r²SCAN+D3(BJ)-ATM run on Be₂Zn₂Te₃Se in Pm, monoclinic (remark: doubtful: it includes the strain energy of another functional's geometry) finished: formation energy referenced to the Pmc21 phases of BeZnTe₂ and BeZnSe₂ = 30.66 meV atom⁻¹